Computed values

With r²SCAN+U, we obtain for Sr3Mn2RuO9 [P-3m1, trigonal] a minimum manganese–oxygen bond distance d_min of 1.92 Å, a minimum ruthenium–oxygen bond distance d_min of 1.94 Å and a minimum strontium–oxygen bond distance d_min of 2.71 Å.
With r²SCAN, we obtain for Rb3Nd2YO6 [C2/m, monoclinic] a hole effective mass mh* at 16° from [100] of 2.5 mₑ, a mh* (∥ b) of 4.0 mₑ and an effective mass of holes at 16° to the ab-plane normal of 6.0 mₑ.
Calculations on YNiPdIn [F-43m, cubic] with r²SCAN yield an avg. Bader charge (Y) of 1.66 e, an avg. Bader charge (Ni) of -0.69 e, an avg. Bader charge (Pd) of -1.05 e and an avg. Bader charge (In) of 0.08 e.
With r²SCAN, we obtain for La2CrGa6 [Fm-3m] a La 5d orbital occupancy per atom of 2.3, an occupied La 5d band centre relative to EF of -2.42 eV, a La 4f orbital occupancy per atom of 0.2, an occupied La 4f band centre relative to EF of -1.50 eV, a Cr 3d orbital occupancy per atom of 5.0 and an occupied Cr 3d band centre relative to EF of -1.78 eV.
Calculations on SrCrRhP2 [I-4m2, tetragonal] with r²SCAN yield a N_4d(EF) of Sr in states/(eV·Sr atom) of 0.18, a N_3d(EF) of Cr in states/(eV·Cr atom) of 0.43, a N_4d(EF) of Rh in states/(eV·Rh atom) of 0.47 and a N_3p(EF) of P in states/(eV·P atom) of 0.24.
With r²SCAN, we obtain for Zr2Rh2Al [Immm, orthorhombic] an avg. Bader charge (Zr) of 1.55 e, an avg. Bader charge (Rh) of -2.24 e and an avg. Bader charge (Al) of 1.38 e.
With r²SCAN+rVV10, we obtain for Ba2Al2As3 [C2/m] an elastic constant C44 of 15.2 GPa, an elastic constant C55 of 24.4 GPa, an elastic constant C66 of 18.3 GPa, an elastic constant C15 of -4.2 GPa, an elastic constant C25 of 1.8 GPa and an elastic constant C35 of 1.2 GPa.
With r²SCAN, we obtain for SrAgIn [Imm2, orthorhombic] a calculated Eg of 0.0 eV.
Calculations on Sr3Zn4Ga4 [Immm, orthorhombic] with r²SCAN yield an average volume per atom of 23 Å³ per atom.
With r²SCAN, we obtain for YNi3Cu2 [P6/mmm] a mean atoms-in-molecules (AIM) basin volume for Y of 14.4 Å^3, a mean atoms-in-molecules (AIM) basin volume for Ni of 13.9 Å^3 and a mean atoms-in-molecules (AIM) basin volume for Cu of 12.8 Å^3.
Calculations on Cr2Ta2O11 [R-3m, rhombohedral] with r²SCAN+rVV10 yield an EFG Vzz (Cr) of -1.33 ×10²¹ V/m², a (Vxx − Vyy)/Vzz at the Cr site of 0.00, an abs(CQ) for Cr of 4.83 MHz, a frequency of the uppermost Cr NQR line of 2.42 MHz, an EFG Vzz (Ta) of 3.64 ×10²¹ V/m² and a (Vxx − Vyy)/Vzz at the Ta site of 0.00.
With r²SCAN, we obtain for V6CrSi [Amm2, orthorhombic] a calculated Eg of 0.0 eV.
With r²SCAN, we obtain for Sr3Ga5 [Cmcm] an ε′(633 nm) of 6.5 and an ε″(633 nm) of 26.
With r²SCAN+U, we obtain for Tl2InPuCl6 [P21/c] a magnetic moment at the Pu site of 4.72 μB.
Calculations on AgPdO2 [C2/m, monoclinic] with r²SCAN yield an EFG Vzz (Ag) of -15.2 ×10²¹ V/m² and a (Vxx − Vyy)/Vzz at the Ag site of 0.14.
With r²SCAN, we obtain for RuPS [P2_1, monoclinic] a me* (6° from a*) of 0.89 mₑ, a b-axis electron effective mass of 3.4 mₑ and an electron m* at 6° relative to the c axis of 4.5 mₑ.